Simulation summary

Compound	Symmetry	Case	Method	Mean in-plane stress σ_∥ (positive = tensile) [GPa]
HgPb3Se2Te2	Cmmm	(010) biaxial strain, ε = -2.4%	vdW-DF2	-2.578